Computed values

crystal & symmetry & case & method & remark & result \\
\hline
Ir3Rh & P63/mmc & (0001) surface, 11.0 Å film & WC & doubtful: it includes the strain energy of another functional's geometry & surface energy 2.60 J/m² \\
ordered BaPdSe0.5S1.5 & Pm & - & DFT-r2SCAN & - & density 5.179 g/cm³; mean distance to the nearest neighbour 2.583 Å; lattice constant a 6.372 Å; lattice constant b 5.693 Å; lattice constant c 6.456 Å; β of the conventional cell 114.9 ° \\
In3P2Sb & P3m1 & neutral P_{i} center, relative to the pure elements, supercell of 48 atoms & vdW-DF2 & doubtful: it includes the strain energy of another functional's geometry & formation energy 3.24 eV \\
Co2NiGa3 & P4/mmm & (110) surface, t_film = 3.9 Å & DFT-PBEsol & - & density of states within about 0.2 eV of the Fermi level 1.127 states/eV per atom; spin polarisation near the Fermi level -50.03 %; largest spin moment on one atom 1.130 μB \\
HfPtAl & P-62c & - & HSEsol & - & density of states within about 0.4 eV of the Fermi level 0.281 states/eV per atom \\
ScOBr (scandium oxide bromide) & - & Ti_{Sc} center in a sheet, substituted fraction x = 1/8 & DFT-PBEsol & - & ionization energy 4.53 eV \\
zinc-blende beryllium monosulfide & F-43m & Si_{Be} center, substituted fraction x = 1/27 & DFT-PBEsol & - & substitution energy 4.66 eV \\
ScGe (scandium monogermanide) & Pnma & (001) surface, t_film = 8.1 Å & MVS & - & work function 4.01 eV \\
Ta3W2N5 & Amm2 & neutral v_{N} center (site 1 of 5), calculated in a cell of 50 atoms & SOGGA & - & density of states within about 0.4 eV of the Fermi level 0.308 states/eV per atom \\
Cs4RbCuO2Se & P4/mmm & K substituting for Rb, 1 in 4 & r²SCAN+D3(BJ)-ATM & doubtful: it includes the strain energy of another functional's geometry & substitution energy 0.02 eV \\
Mg3ScNi4 & P4/mmm & - & DFT-PBEsol & - & volume 14.1 Å³ per atom \\
Al2In2NPAs2 & Pmm2 & - & DFT-HSE06 & doubtful: it includes the strain energy of another functional's geometry & formation energy -0.36 eV per atom \\
K2NiF4-type Ba2ZrO4 & - & Ag_{Zr} center, substituted fraction x = 1/5 & DFT-r2SCAN & - & substitution energy 11.84 eV \\
W2TiMoSe8 & Pmm2 & neutral Se interstitial, 24-atom cell & rVV10 & doubtful: the cells may differ in a second way, such as a distortion that only some of them made, so their differences needn't come from the stated change & density of states within about 0.4 eV of the Fermi level 0.390 states/eV per atom \\
Pt4Au5 & I4/mmm & - & EAM (force field) & - & lowest optical phonon at the zone centre (negative if imaginary) 60.21 cm⁻¹ \\
VWGeSi3 & P4mm & (110) surface, t_film = 6.8 Å & DFT (LDA) & - & density of states within about 0.2 eV of the Fermi level 0.867 states/eV per atom \\